Calculations on double perovskite Cs2AgInF6 [Fm-3m] (-3% uniaxial strain along [001]) with PBEsol yield a volume of 18.2 Å³/atom.

Calculations on Ru₃Ge₂ [P6̄m2, no. 187] with r2SCAN+rVV10 yield a volume of 15.4 Å³/atom.

With PBEsol, we obtain for MgCd₂ZnTe₄ [Pm, no. 6] (under an applied pressure of 3 GPa) a volume of 30.4 Å³/atom.

With rigid-ion Morse (force field), we obtain for Sn₂SiGeO₈ [Immm, no. 71] (+2% biaxial strain parallel to (001)) a volume of 10.7 Å³/atom.